Task: estimate the DFT-r2SCAN result for monoclinic Ba₁₆W₇ReO₃₉N(010) (No. 8).
Answer: surface energy per unit area 1.17 J/m²

Task: estimate the DFT-HSE06 result for InGaO₃ II.
Answer: calculated band-gap energy 3.28 eV
In the lab, InGaO3 (β-Ga2O3 type, C2/m) shows a band gap of 3.3 eV (approximate).

Q: What does DFT-r2SCAN give for trigonal (NH₄)₆K₃Mg₇Ru₂F₂₇(101̄0) (No. 147)?
A: The surface energy per unit area is 0.71 J/m².

Task: estimate the DFT-r2SCAN result for cubic Zr₃Ni₆Be₂(321) (No. 229) (spin-unpolarized).
Answer: surface energy per unit area 2.38 J/m²

Q: What does r2SCAN+rVV10 give for tetragonal LaInBi (No. 129)?
A: The E_f is -0.83 eV/atom.

Task: estimate the r2SCAN+rVV10 result for OsAs4 (P21/c).
Answer: net spin moment 0.00 μB per atom

Q: What does r2SCAN+rVV10 give for hexagonal Cs₂Au(112̄0) (No. 194)?
A: The workfunction is 1.93 eV.

Task: estimate the DFT-r2SCAN result for triclinic Co₁₆Si₇BP₈ (No. 1).
Answer: shear modulus 138 GPa and Young's modulus E 340 GPa

Task: estimate the DFT-r2SCAN result for the (011) surface of LaYS3 (Ibca).
Answer: surface energy per unit area 0.65 J/m²

Task: estimate the DFT-r2SCAN result for hexagonal Zr₂Ga (No. 194).
Answer: bulk modulus B0 113 GPa

Task: estimate the DFT-r2SCAN result for monoclinic Cu₂Ti₄O₉ (No. 12).
Answer: E_f -2.70 eV/atom

Task: estimate the DFT-r2SCAN result for the (110) surface of TlPd2O4 (I41/a).
Answer: workfunction 5.92 eV

Q: What does DFT-r2SCAN give for tetragonal NaSrTeF(001) (No. 129)?
A: The ionisation energy I at the semilocal level is 3.87 eV and the electron affinity χ from a semilocal functional is 0.96 eV.

Q: What does DFT-r2SCAN give for Re3TcGa2Al2Si4 (P4mm)?
A: The bulk modulus B0 is 218 GPa.

Task: estimate the DFT-r2SCAN result for monoclinic ZnTaNbO₆(010) (No. 8) (remark: on (010), next to O and Ta).
Answer: H₂ dissociation barrier starting from the gas-phase molecule at the r2SCAN level 0.11 eV, energy barrier for H₂ dissociation from the molecularly adsorbed state (r²SCAN) 0.31 eV and transition-state energy ETS for dissociative adsorption of H₂ (r²SCAN) 0.11 eV

Task: estimate the DFT-r2SCAN result for monoclinic Li₂HgAl₂S₅ (No. 5).
Answer: volume 20.8 Å³/atom